Computed values

| crystal | space group | functional | result | measured |
|---|---|---|---|---|
| LaCu2Si2 | No. 139 | DFT-PBEsol | lattice constant a 4.115 Å; lattice constant c 9.807 Å | a = 4.152, c = 9.932 Å (ThCr2Si2 type, powder, 300 K, X-ray diffraction) |
| Mn2PAsS6 | No. 8 | rev-vdW-DF2 | lattice constant a 6.061 Å; lattice constant b 10.60 Å; lattice constant c 6.710 Å; density 3.383 g/cm³; mean distance to the nearest neighbour 2.240 Å; β of the conventional cell 111.7 ° | - |